[r2SCAN + transition-state theory] H interstitial in an amorphous In-Si mixed oxide (In:Si = 5:1 by moles of metal), average over sites (remark: a learned potential made the glass; not checked against measurements): log10 proton-transfer rate constant (s⁻¹) at 100 °C, O–H···O → O···H–O, lowest-barrier hop, q = +1 = 5.1, log10 proton-transfer rate constant (s⁻¹) at 250 °C, O–H···O → O···H–O, lowest-barrier hop, q = +1 = 7.4, log10 proton-transfer rate constant (s⁻¹) at 400 °C, O–H···O → O···H–O, lowest-barrier hop, q = +1 = 8.7